Formula & Symmetry & Theory & Near-Fermi-level density of states (DOS, window half-width ≈ 0.4 eV) [states/eV per atom] & Hill-averaged shear modulus GH [GPa] & E_VRH [GPa] & Elastic tensor component C11 [GPa] & Elastic tensor component C12 [GPa] & Elastic tensor component C13 [GPa] \\
\hline
Nb2Sn2S7Se & P3m1, No. 156 & r2SCAN+rVV10 & 0.325 & 26.29 & 64.76 & 147.0 & 37.04 & 11.49 \\